Calculated properties

According to r2SCAN meta-GGA, TiFe$_{3}$Co$_{4}$ (space group P4/mmm) has a V/N of 12 Å3/atom. At the r2SCAN meta-GGA level, TiWN3 (space group C2/c) shows a V/N of 11 Å3/atom.